Simulation summary

CdSc₂CSn (P4/mmm) / MACE-MPA-0 (machine-learned potential) / incompressibility 82 GPa
WMnFeZn (F4̄3m) / PBEsol+DMFT / computed bandgap energy 0.00 eV